Computed values

gaseous ZrF4(OH2) (name: aquatetrafluorozirconium) was studied in binary-encounter-Bethe (BEB) theory on Hartree-Fock orbitals with an ωB97M-V threshold (remark: not checked against measurements; its ionization threshold is unsure; Hartree-Fock's electronic state may differ from DFT's), where its 15 eV total electron ionisation (EI) cross-section equals 0.0433 Å², its 20 eV total electron ionisation (EI) cross-section equals 0.879 Å², its 30 eV total electron ionisation (EI) cross-section equals 3.63 Å², its 50 eV total electron ionisation (EI) cross-section equals 6.73 Å², its 70 eV total electron ionisation (EI) cross-section equals 8.20 Å² and its 100 eV total electron ionisation (EI) cross-section equals 8.97 Å².
Within PBEsol, Ta substituting for Al at the Σ5 (310)[001] symmetric tilt grain boundary in CsCl-type RuAl (1.18 solute atoms per nm²) (remark: not checked against measurements; the solute's site lies off the boundary plane) is found to have a segregation energy at the most favourable site relative to the corresponding bulk RuAl site, negative if bound of 0.29 eV.
H interstitial in amorphous In-Ga-Zn-O (In:Ga:Zn = 3:2:1) (structure 3, 174 atoms per cell, E_F = E_C, μ = ½E(H2)) was studied in HSE06 (remark: a learned potential made the glass; the activation energy is too high, to judge by measurements), where its formation energy of the most stable site plus percolation barrier for migration, charge +1 equals 0.22 eV.
AsMe3 adsorbed on hydroxylated α-Al2O3(0001), with 15.3 bridging OH per nm² (0.73 intact molecules per nm²) was studied in r2SCAN+rVV10, where its distortion energy of the surface on adsorption equals 0.03 eV, its E_def(adsorbate) equals 0.01 eV, its adsorbate-surface interaction energy relative to the deformed fragments equals -0.55 eV and its ΔE_c,nl on adsorption (nonlocal dispersion term) equals -0.28 eV.
Within r2SCAN, a Ga atom (neighbours O at 1.88, 1.88, 1.91, 2.02 and 2.12 Å; nearest metal Ga at 2.98 Å; 2.51 Å from the defect) at interstitial H (charge 0; as H on metal; nearest metals Ga at 1.8 Å, Ga at 2.5 Å, Ga at 2.5 Å, Ga at 2.8 Å and Ga at 3.0 Å) in Ga2O3 in the amorphous phase (remark: a learned potential made the glass; this form is never the stable one in HSE06) is found to have a s-projected atomic spin population (PAW sphere) of -0.002 electrons, an on-site p spin magnetisation within the PAW radius of -0.003 electrons and a d component of the site-projected spin magnetisation (PAW sphere) of 0.000 electrons.
Within r2SCAN on r2SCAN+rVV10 geometries, the reaction Al-N + NH3 → Al-NH2 + H-N of one molecule with one Al-N bond in AlN glass (3 typical bonds, averaged) (remark: the same calculation in r2SCAN+rVV10 missed its lab check on reaction energies; a learned potential made the glass; the search is unsure in glasses with a metal; many such bonds gave no path; at some sites the attacked bond doesn't fully break; at some sites it includes a lasting rearrangement of the glass) is found to have an energy of the product minus that of the free molecule plus the empty glass of 2.51 eV.
Within r2SCAN + one-dimensional multiphonon theory with HSE06 coupling, a Co interstitial defect (Co_i) in 4H-SiC (space group P6_3mc, no. 186) (total magnetization (μB): 2 for q = +1, 1 for q = 0, metastable minimum for q = 0) (remark: one charge is never the lowest (negative U); one vibration describes it poorly; from an extrapolated curve; other routes probably dominate; such values missed their lab check badly, and real capture can be far faster) is found to have a σ_n(T = 300 K) for direct multiphonon capture of an electron at a defect of charge +1 of 3.9e-14 cm².
the gas-phase reaction ZrCl(NMe2)3 → Zr(NMe2)3 + Cl was studied in a collision-limit estimate on r2SCAN-D4//PBE0-D3(BJ) (remark: not checked against measurements), where its log₁₀ of the upper-bound high-pressure-limit rate coefficient in s⁻¹ at 200 °C equals -40.9, its log₁₀ of the upper-bound high-pressure-limit rate coefficient in s⁻¹ at 300 °C equals -30.8 and its log₁₀ of the upper-bound high-pressure-limit rate coefficient in s⁻¹ at 400 °C equals -23.7.
The etch step (*Si)2(*SiH)SiF + HF(g) + H2O(g) → (*Si)2SiF2 + *SiH2 + H2O(g) (HF breaking the Si-Si dimer bond, with H2O as the proton's relay; doped with P; P in place of a subsurface Si, two bonds from the site) on H-terminated Si(100)-(2×1) (one H per dimer atom) (1.18 nm² surface cell) was studied in HSE06-D3(BJ)//r2SCAN+rVV10 (remark: a state is metallic, and so sensitive to the k-mesh; its electronic state is in doubt; its k-points omit Γ, so the gap may be too wide; the saddle covers only part of the step), where its calculated transition-state bandgap of the thin slab with surface states equals 0.00 eV.
Within r2SCAN+rVV10, the reaction B-N + NH3 → B-NH2 + H-N of one molecule with one B-N bond in amorphous sp²-bonded BN (at one 1.51 Å bond picked for a low transition state and for a low product, with the attacked B bonded to 3 N, and the leaving N to 3 B at angles of 105° and 135° to the bond, at the transition state) (remark: the glass is a bond-switching model; the highest of 2 saddles) is found to have an imaginary vibrational frequency with the remaining glass atoms frozen of 818 cm⁻¹, a distance between the attacked B and the leaving N of 2.83 angstrom, a B–N distance (attacked atom to the molecule's N) of 1.47 angstrom, a separation of the migrating hydrogen from the molecule-derived nitrogen of 1.21 angstrom and a separation between the departing nitrogen and the hydrogen being transferred of 1.48 angstrom.
A Ga atom (bonded to 4 O at 1.80 to 1.87 Å) in low-density amorphous structure of InGaZnO4 at 5.24 grams per cubic centimetre (sample 1, generated by quenching, no defect introduced) was studied in HSE06 on r2SCAN geometries (remark: such values missed their lab check; a learned potential made the glass), where its ⁷¹Ga quadrupole coupling C_Q (eQV_zz/h) equals -14.7 MHz.
A Ga atom (bonded to 4 O; 1.91 Å from the defect) at an O vacancy holding one H (charge +1; as H on metal; the missing O was bonded to 2 In and 1 Ga; nearest metals Ga at 1.9 Å, In at 2.0 Å, In at 2.1 Å, Ga at 3.4 Å and In at 3.6 Å) in a-In-Ga-O (cation ratio In:Ga = 2:1) was studied in LAK on r2SCAN geometries (remark: such values missed their lab check; a learned potential made the glass), where its ⁷¹Ga quadrupole coupling C_Q (eQV_zz/h) equals 23.8 MHz.
aqueous [CdCl3(H2O)3]⁻ (distorted octahedral, singlet) was studied in B3LYP-D4/C-PCM with no outer waters, where its highest ν_harm equals 3823 cm⁻¹.
fluorine substituting for oxygen in amorphous indium gallium zinc oxide (In:Ga:Zn = 3:1:2) (charge +1, as a fluoride ion, with F bonded to Zn at 2.00 Å, Zn at 2.30 Å, Ga at 2.30 Å, In at 2.30 Å) was studied in r2SCAN (remark: a learned potential made the glass), where its highest harmonic wavenumber of the defect with the host atoms frozen equals 356 cm⁻¹ and its QTAIM charge of that F atom equals -0.79 e.
Within DD-RSH-CAM, Bi on Ga's site in zinc-blende GaAs (space group F-43m) is found to have a zero-phonon line for hole capture in charge state 0 of 0.83 eV.
Within LDA, Fe-substituted polar orthorhombic Hf0.5Zr0.5O2 with Fe on 6.25% of cation sites and 1.56% of the O sites vacant to compensate it (zero stress, single Hf15Zr15Fe2O63 SQS, homogeneous polarization switching via the tetragonal phase) (remark: not checked against measurements; the tetragonal structure is distorted) is found to have a ferroelectric switching energy barrier of 40.1 meV per formula unit, an energy of the polarization-reversed state with respect to the starting state, for a fixed dopant arrangement of 5.7 meV per formula unit and a switched charge density along c divided by two (P_s) of 52.6 μC/cm².